First-principles data

When La₃Ni₂Sn₇ (space group Cmmm, no. 65) is calculated with GGA-PBEsol, the calculated band gap is 0.00 eV.

When B20 manganese monosilicide is calculated with r²SCAN, the net moment is 0.99 μB per atom. As measured, it has a saturation moment per atom of 0.2 μB (below Curie temperature).

When monoclinic Ba₂BiTaO₆ (under uniaxial strain of +1.5% in the [001] direction, other dimensions fixed) is calculated with GW (G0W0@HSE06), the onset of strong absorption (10 per μm) is 4.474 eV, the reflectance at 589 nm is 14.41 %, the refractive index at 589 nm is 2.224, the extinction coefficient at 589 nm is 0.000, the refractive index at 193 nm is 2.767 and the extinction coefficient at 193 nm is 1.362.

When Ni₃Ag₂Cu₂ (space group C2/m, no. 12) is calculated with GGA-PBEsol, the density is 9.930 g/cm³, the mean distance to the nearest neighbour is 2.492 Å, the lattice constant a is 8.215 Å, the lattice constant b is 3.699 Å, the lattice constant c is 5.774 Å and the β of the conventional cell is 98.44 °.

When BaAgCuAs₂ (space group P4/nmm, no. 129) is calculated with PET-MAD-S 1.6 (machine-learned potential), the volume is 21.3 Å³ per atom.

We ran LAK on Mg3Pd4In2 (space group P-3m1) (remark: doubtful: it includes the strain energy of another functional's geometry) and found that its energy of formation is -0.54 eV per atom.

When MgCdY6Zn4 (space group P4/mmm) is calculated with r²SCAN, the lowest optical phonon at the zone centre (negative if imaginary) is 43.51 cm⁻¹.

We ran WC on orthorhombic barium titanate (+1.8% [001]/[010] shear strain) and found that its calculated smallest direct gap is 2.777 eV. In experiments on unstrained BaTiO3 (P4mm), the smallest direct gap is 3.05 eV (298 K, optical absorption).

We ran r²SCAN on Pb₃Te₂Br₂ (space group C2/m, no. 12) (ε_biax = -0.75% in the (001) plane) and found that its calculated smallest direct gap is 1.462 eV.

When BaVAsO6 (space group P-31c) is calculated with GGA-PBEsol, the mean electron mass is 1.01 electron masses.

When Li3SeH (space group Pm-3m) (+0.5% biaxial strain in the (111) plane) is calculated with GGA-PBEsol, the calculated band gap is 3.39 eV.

When calcium tungstate (CaWO₄) (space group I4₁/a, no. 88) (+1.5% uniaxial deformation along [001]) is calculated with GW (G0W0@PBE), the calculated band gap is 6.09 eV.